DFT results

monoclinic MgZn2V2O8 (space group C2/m) / r2SCAN+D3(BJ)-ATM / V/N 11 Å^3/atom